{"compound": "free-standing (101) slab of polar orthorhombic (Pca21) HfO₂ with 8 cation layers", "system": "polar along c, each face carrying 1 NH₃ per 36 Å² surface cell", "method": "r2SCAN on r2SCAN+rVV10 geometries", "remark": "not checked against measurements; includes the effect of the field from its faces' net charge; the bare film is only metastable; it may have no barrier to the lower form; only metastable", "ΔE per adsorbed NH₃ with respect to the clean film (negative when adsorption is favored) [eV]": -1.756}
{"compound": "amorphous oxide of In and Ga in the atomic ratio 1:2", "system": "Ga atom (bonded to 4 O; 2.43 Å from the defect) at an O vacancy holding two H (charge +2; as one H on metal and a hydroxyl; the missing O was bonded to 3 Ga; nearest metals Ga at 2.0 Å, Ga at 2.1 Å, Ga at 2.3 Å, Ga at 2.8 Å and Ga at 3.1 Å)", "method": "HSE06 on r2SCAN geometries", "remark": "such values missed their lab check; a learned potential made the glass", "quadrupole interaction constant C_Q of the ⁷¹Ga nucleus [MHz]": -23.5}
{"compound": "hydroxylated alpha-Al₂O₃ (0001) carrying 15.3 × 10¹⁴ bridging OH/cm²", "system": "band of the antisymmetric deformation of CH3 bonded to Si (mixed with the antisymmetric deformation of CH3 bonded to N; 4 modes per cell) at the reacting site before the step O-H* + O-SiMe2(NMe2)* → (O)2SiMe2* + HNMe2 (earlier: SiMe2(NMe2)2 binds at O-H and loses NMe2 as HNMe2), cell area 1.4 nm²", "method": "r2SCAN+rVV10", "remark": "not checked against measurements", "infrared intensity I_⊥ (per cell, field perpendicular to the surface plane) [km/mol]": 0.2}
{"compound": "h-BN", "space_group": "P63/mmc", "system": "vacancy of N next to interstitial H, at the measured lattice, charge 0", "method": "r2SCAN", "remark": "such values missed their lab check, which had only other elements", "average change in boron 1s binding energy from its perfect-crystal value for 2 atoms 3.9 Å from the defect center (initial-state approximation) [eV]": 0.35}
{"compound": "amorphous In-Ga-Zn oxide (In:Ga:Zn = 1:4:1)", "system": "Ga atom (neighbours O at 1.91, 1.96 and 1.96 Å; H at 1.67 Å; nearest metal Ga at 2.64 Å; 1.67 Å from the defect) at an O vacancy with one H 2.2 Å away (charge 0; as H on metal; the missing O was bonded to 3 Ga; the metals nearest to the vacant site are Ga at 1.6 Å, Ga at 1.7 Å, Ga at 2.4 Å, Ga at 3.7 Å and Ga at 3.7 Å)", "method": "LAK on r2SCAN geometries", "remark": "not checked against measurements; a learned potential made the glass; the isotropic part lacks core polarization; this form is never the stable one in HSE06", "isotropic ⁶⁹Ga hyperfine interaction A_iso [MHz]": -185, "⁶⁹Ga principal hyperfine coupling (smallest in magnitude) [MHz]": -67.0, "⁶⁹Ga hyperfine coupling A_yy (intermediate-magnitude principal value) [MHz]": -243, "largest-magnitude principal value of the ⁶⁹Ga hyperfine tensor [MHz]": -244}
{"compound": "interstitial H in amorphous In-Ga-Zn-O with an In:Ga:Zn atomic ratio of 4:2:3", "system": "168-atom supercell, sample 6", "method": "r2SCAN + transition-state theory", "remark": "a learned potential made the glass; the activation energy is too high, to judge by measurements", "log10 D_0 (cm²/s), q = +1, 100–400 °C": -1.2}
{"compound": "w-aluminium nitride", "system": "yttrium–zirconium defect pair (Y(Al)–Zr(Al)), charge -1, spin 1, about Cs symmetry, nucleus: Zr with 5 N at 2.10 to 2.79 Å, part of the defect and with the most spin", "method": "r2SCAN on HSE06 geometries", "remark": "sensitive to the k-mesh", "net spin within the atom's Voronoi cell [electrons]": 0.889}
{"compound": "gas-phase dissociation Zr(NMe2)3(OSiH3) → Zr(NMe2)3 + SiH3O", "method": "PBE0-D3(BJ)//ωB97X-D3(BJ)", "remark": "not checked against measurements", "bond dissociation energy (BDE) at 0 K [eV]": 5.67}
{"compound": "Mg3CdTe4", "space_group": "P-43m", "system": "Ti on Cd's site, an ordered alloy", "method": "DD-RSH-CAM", "remark": "this method missed its lab check on levels", "zero-phonon line energy E_ZPL for capture of an electron by the defect with charge +1 [eV]": 2.30, "relaxation energy for electron capture in charge state +1 [eV]": 0.34, "average phonon energy for electron capture in charge state +1 [meV]": 25, "lower bound on the Huang–Rhys factor S for electron capture in charge state +1": 13.6, "classical electron capture barrier for charge state +1 [eV]": 2.80, "vertical emission energy for radiative electron capture by the +1 state [eV]": 1.96}
{"compound": "wurtzite gallium mononitride", "system": "arsenic–manganese defect pair (As(N)–Mn(Ga)), charge +2, spin 1, about C3v symmetry, nucleus: N with 1 Mn at 1.81 Å and 3 Ga at 2.01 to 2.03 Å, 1.81 Å from the atom with the most spin, mean of 3 alike", "method": "r2SCAN on HSE06 geometries", "remark": "in a test radical the isotropic part was over 25% off the all-electron value", "isotropic part of the nitrogen-14 hyperfine tensor [MHz]": -2.33, "dipolar hyperfine coupling T of ¹⁴N (A∥ = A_iso + 2T) [MHz]": -1.74}
{"compound": "(Zn, F) co-doped anatase TiO₂ (1 Zn_Ti + 2 F_O in 16 f.u.)", "system": "lowest-energy arrangement identified, zero stress, space group P4̄m2, ideal anatase cell setting with a ≤ b", "method": "LDA", "remark": "the same calculation in PBEsol on the r2SCAN+rVV10 structure missed its lab check", "ε_∞ along a": 6.39, "ε_∞ (E ∥ b)": 6.39, "high-frequency relative permittivity parallel to the c axis": 6.05}
{"compound": "amorphous SiOCN with 11% H (modelled as Si40O40N18C10H14)", "system": "reaction Si-O + HBr → Si-Br + H-O of one molecule with one Si-O bond, at one 1.63 Å bond picked for a low transition state, with the attacked Si bonded to 4 O, and the leaving O to 2 Si at an angle of 156° to the bond, before the molecule comes", "method": "r2SCAN+rVV10", "remark": "the glass is a bond-switching model", "Bader effective charge of the Si being attacked [e]": 3.26, "Bader charge of the leaving oxygen [e]": -1.63}
{"compound": "hydroxylated wurtzite ZnO(0001), with 5.6 bridging OH per nm²", "system": "reaction O-H* + Ta(NMe2)5 → O-Ta(NMe2)4* + HNMe2 (first ligand exchange), 1.08 nm² cell", "method": "RPBE//r2SCAN+rVV10", "remark": "r2SCAN+rVV10 missed its lab check on barriers; the path ends above the lowest product, and the step's own rise may be far lower; the polar slab has an unscreened field", "overall kinetic barrier for reaction and desorption (largest cumulative climb between any state and a later one) [eV]": 1.37}
{"compound": "a-InGaZnO (In:Ga:Zn = 2:3:1)", "system": "O atom (bonded to 1 In, 1 Ga and 2 Zn; 2.82 Å from the defect) at interstitial H (charge +1; as a hydroxyl; nearest metals Ga at 2.6 Å, Ga at 2.6 Å, In at 2.7 Å, Zn at 2.8 Å and Ga at 2.8 Å)", "method": "r2SCAN", "remark": "not checked against measurements; a learned potential made the glass; includes a lasting rearrangement of the glass; without the cell's charged background, about 0.2 eV higher per unit of positive charge; with the core hole its sign may differ", "initial-state oxygen 1s core-electron binding energy minus its mean value in the film without defects [eV]": 0.02, "defect-induced initial-state shift in the O 1s binding energy of the same atom [eV]": -0.04}
{"compound": "CO2 adsorbed on Ir(211) precovered with 9.1 O per nm²", "system": "1.09 nm² cell", "method": "rev-vdW-DF2", "remark": "the layer has a lower arrangement that the search missed; the search may have missed a lower arrangement of the layer", "O-C bond length of the adsorbed species [Å]": 1.17}
{"compound": "hydroxylated α-cristobalite SiO₂(101) with 4.9 single silanols per nm²", "system": "etch step (*O)3SiF + HF(g) + NH3(g) → (*O)2SiF2 + *OH + NH3(g) (HF breaking the Si-O back bond, with NH3 as the proton's relay), 1.63 nm² surface cell", "method": "ωB97M-V//r2SCAN+rVV10 with a CCSD(T) cluster correction", "remark": "not checked against measurements; a better way to the gas may need less", "energy of the desorbed gaseous product relative to its adsorbed state [eV]": 0.58}
{"compound": "cubic InP (indium monophosphide)", "space_group": "F4̄3m, #216", "system": "oxygen replacing phosphorus at the indium core of the Lomer edge dislocation, Burgers vector 1/2⟨110⟩, line along ⟨110⟩, glide plane (001), core structure: 5/7 ring, one defect per 16.7 Å of line", "method": "HSE06 on r2SCAN geometries", "remark": "not checked against measurements; the crystal between the cell's cores is strongly sheared", "equilibrium charge state q at the dislocation core for E_F = E_VBM + E_g/2 [e]": 1, "most stable charge state in the bulk with the Fermi level at mid-gap [e]": 1, "(+1/0) transition level above the bulk valence band maximum for the defect in bulk material [eV]": 1.14}
{"compound": "gas-phase oxidative addition Ru(cymene) + HF → RuH(cymene)F", "system": "cymene: p-cymene", "method": "ωB97X-D3(BJ) (ωB97X-V for some structures)", "entropy of activation at 298 K and 1 bar relative to the separated reactants on the triplet path [J/(mol K)]": -124.8, "zero-point energy contribution to the activation enthalpy relative to the separated reactants on the triplet pathway [kJ mol⁻¹]": -4.2}
{"compound": "clean Ge(111)-2×2 adatom surface", "system": "reaction PH2C(CH3)3(g) → PH2* + C(CH3)3* (dissociative adsorption; PH2 goes to the Ge rest atom and C(CH3)3 to the Ge adatom) at an adatom and the nearest rest atom (bare Ge and bare Ge), 1.66 nm² surface cell", "method": "r2SCAN+rVV10", "remark": "this method missed its lab check on barriers", "energy barrier measured from the adsorbed state [eV]": 1.47, "transition-state energy relative to the separated reactants [eV]": 0.65, "overall barrier height, largest energy difference between any state and a later, higher one [eV]": 1.47}
{"compound": "amorphous HfO₂ film on amorphous In₃GaZn₂O₈", "system": "Ga atom (bonded to 3 O at 1.83 to 1.88 Å and 1 N at 1.87 Å; bonded to the added N; 1.0 Å into the amorphous In3GaZn2O8 from the interface) at N on O's site with added H (charge 0; 0.9 Å into the amorphous In3GaZn2O8 from the interface) in a stack", "method": "HSE06 ΔSCF", "remark": "atoms' shifts narrowly missed their lab check; one small model of the interface", "Ga 2p core-level shift (CLS) referenced to the same atom in the defect-free cell [eV]": -0.12}
{"compound": "initially bare amorphous InGaZnO4, after adsorbing 7.7 HCl per nm²", "system": "reaction HCl(g) → HCl(surface, split or whole), 1.16 nm² cell", "method": "HSE06//r2SCAN+rVV10", "remark": "not checked against measurements; a rebuilt layer, which a real surface needn't reach; one patch of a glass that a learned potential made", "ΔE_r averaged over the coverage interval starting at 6.0 nm⁻² and ending at this coverage [eV]": -0.84}
{"compound": "outward migration of fluorine at Mo(100)", "system": "fluorine at 1.3 atoms per nm², moving from its lowest energy minimum at depths of 2.15 to 4.3 Å to its lowest at depths up to 2.15 Å", "method": "RPBE + harmonic transition-state theory on rescaled rev-vdW-DF2 geometries and vibrations", "remark": "not checked against measurements", "decimal logarithm of the rate constant k in reciprocal seconds at 200 °C": 10.0, "decimal logarithm of the rate constant k in reciprocal seconds at 300 °C": 10.5, "decimal logarithm of the rate constant k in reciprocal seconds at 400 °C": 10.9}
{"compound": "SiH₃SiH₂ adsorbed on the Si-terminated NbSi₂(101̄2) surface pre-covered by 16.9 Nb nm⁻²", "system": "surface cell area 1.53 nm²", "method": "rev-vdW-DF2", "remark": "the surface itself rearranges; the layer rearranges into a lower form than its reference; an adsorbed state may be short-lived; the layer is metastable", "d_min(Si–Nb), adsorbate Si to surface Nb [Å]": 2.58, "d_min(H–Nb), adsorbate H to surface Nb [Å]": 2.00, "d_max(Si-H) within the adsorbate [Å]": 1.66, "intramolecular Si–Si bond length of the adsorbed species [Å]": 2.40}
{"compound": "diamond cubic elemental silicon", "system": "platinum–carbon defect pair (Pt(Si)–Cᵢ), spin state with total moment 0 μB for defect charge 0 and 1 μB for defect charge -1, metastable form of the defect at charge -1", "method": "HSE06", "remark": "the same atoms are lower as another defect; the spin is unsure", "(0/−) thermodynamic transition level above the valence band edge [eV]": 0.75, "(0/−) thermodynamic transition level below the conduction band edge [eV]": 0.40}